Formula; Space group; experiment; Theory; Result
Ni₇B₂C; Cmc2₁; -; r²SCAN; "mass per unit volume 8.27 g/cm^3; formation energy with respect to competing phases 77 meV/atom; cohesive energy of the solid 5.37 eV/atom; D(E_F) 0.51 per eV per atom"
TlUO₃; Fd3̄m; -; r²SCAN; "mass per unit volume 8.85 g/cm^3; formation energy with respect to competing phases 14 meV/atom; cohesive energy of the solid 5.97 eV/atom; D(E_F) 0.24 per eV per atom"
La₂Y₄O₉; C2/m; -; GGA-PBE; "mass per unit volume 5.73 g/cm^3; formation energy with respect to competing phases 47 meV/atom; cohesive energy of the solid 7.03 eV/atom"
Ir2InBi2; P63/mmc; -; r²SCAN; "mass per unit volume 13.36 g/cm^3; formation energy with respect to competing phases 127 meV/atom; cohesive energy of the solid 4.23 eV/atom; D(E_F) 0.27 per eV per atom"
LiB2F7; C2; -; GGA-PBE; "mass per unit volume 2.26 g/cm^3; formation energy with respect to competing phases 20 meV/atom; cohesive energy of the solid 5.11 eV/atom"
β-AgVO₃; Cm; AgVO3 (orthorhombic): density 5200 kg/m³; r²SCAN; "mass per unit volume 5.51 g/cm^3; formation energy with respect to competing phases -11 meV/atom; cohesive energy of the solid 5.07 eV/atom"
Ni₃PdS₄; P4₂/m; -; r²SCAN; "mass per unit volume 5.63 g/cm^3; formation energy with respect to competing phases 103 meV/atom; cohesive energy of the solid 4.12 eV/atom; D(E_F) 0.10 per eV per atom"
BC2N; P3m1; -; r²SCAN; "mass per unit volume 3.48 g/cm^3; formation energy with respect to competing phases 297 meV/atom; cohesive energy of the solid 6.95 eV/atom"
Tm₂S₃; P1̄; Tm2S3 (Ho2S3 type, P21/m): density 6.27 g/cm³; r²SCAN; mass per unit volume 5.94 g/cm^3
BaRhSbF; P4/nmm; -; r²SCAN; "mass per unit volume 6.88 g/cm^3; formation energy with respect to competing phases -23 meV/atom; cohesive energy of the solid 4.81 eV/atom; D(E_F) 0.35 per eV per atom"
Ba₂SrMoO₆; C2/m; -; r²SCAN; "mass per unit volume 5.84 g/cm^3; formation energy with respect to competing phases -16 meV/atom; cohesive energy of the solid 5.72 eV/atom"
La₄Co₄O₁₁; P1; -; r²SCAN+U; "mass per unit volume 6.70 g/cm^3; formation energy with respect to competing phases 50 meV/atom"
HgVO3; R-3; -; r²SCAN+U; "mass per unit volume 5.59 g/cm^3; formation energy with respect to competing phases 93 meV/atom"
Fe₄Pt; R3̄m; -; GGA-PBE; "mass per unit volume 10.85 g/cm^3; formation energy with respect to competing phases 23 meV/atom; cohesive energy of the solid 5.11 eV/atom; D(E_F) 0.71 per eV per atom"
Fe₂GeO₄; Fd3̄m; density 5.51 g/cm³ (spinel, X-ray density, natural brunogeierite); r²SCAN; "mass per unit volume 5.60 g/cm^3; formation energy with respect to competing phases 64 meV/atom; cohesive energy of the solid 5.06 eV/atom; D(E_F) 0.26 per eV per atom"
Hf₃Ge₂; P4/mbm; -; GGA-PBE; "mass per unit volume 11.89 g/cm^3; formation energy with respect to competing phases -11 meV/atom; cohesive energy of the solid 6.03 eV/atom; D(E_F) 0.71 per eV per atom"
LiGeI₃; R3m; -; r²SCAN+D4; "mass per unit volume 4.39 g/cm^3; formation energy with respect to competing phases 47 meV/atom"
CsAg₂H₃; P6/mmm; -; r²SCAN; "mass per unit volume 4.72 g/cm^3; cohesive energy of the solid 2.21 eV/atom"
BeSiSe₃; P4₂/mnm; -; r²SCAN+rVV10; "mass per unit volume 4.15 g/cm^3; formation energy with respect to competing phases 22 meV/atom; cohesive energy of the solid 4.02 eV/atom"
Fe2Mo3N6; P-31m; -; r²SCAN; "mass per unit volume 7.20 g/cm^3; cohesive energy of the solid 5.33 eV/atom; D(E_F) 0.276 per eV per atom"
NaCl-type TbS; -; density 7.56 g/cm³ (NaCl type); GGA-PBE; "mass per unit volume 7.41 g/cm^3; D(E_F) 0.45 per eV per atom"
FeCrSe₂; P3̄m1; -; r²SCAN; "mass per unit volume 6.22 g/cm^3; formation energy with respect to competing phases 133 meV/atom; cohesive energy of the solid 3.79 eV/atom; D(E_F) 0.46 per eV per atom"
NaMo₂F₆; Cmme; -; r²SCAN+U; "mass per unit volume 3.49 g/cm^3; formation energy with respect to competing phases 301 meV/atom; D(E_F) 0.10 per eV per atom"
rock-salt AgBr; Fm-3m; density 6.47 g/cm³ (single crystal, 293 K), cohesive energy 118.7 kcal/mol (298 K); r²SCAN+rVV10; "mass per unit volume 6.61 g/cm^3; formation energy with respect to competing phases -144 meV/atom; cohesive energy of the solid 2.76 eV/atom"